{"formula": "gas-phase reaction Rh(C5Me5)(chd) → Rh(chd) + C5Me5", "case": "chd: 1,3-cyclohexadiene", "xc": "a collision-limit estimate on CCSD(T)//PBE0-D3(BJ)", "remark": "not checked against measurements; a structure keeps a stray imaginary mode", "log10 of an upper bound on the high-pressure rate constant in s⁻¹ at 200 °C": -31.2, "log10 of an upper bound on the high-pressure rate constant in s⁻¹ at 300 °C": -22.1, "log10 of an upper bound on the high-pressure rate constant in s⁻¹ at 400 °C": -15.8}
{"formula": "gas-phase reaction Sc(C5Me5)3 → Sc(C5Me5)2 + C5Me5", "xc": "a collision-limit estimate on PBE0-D3(BJ)", "remark": "not checked against measurements", "log10 of an upper bound on the high-pressure rate constant in s⁻¹ at 200 °C": 9.9, "log10 of an upper bound on the high-pressure rate constant in s⁻¹ at 300 °C": 12.1}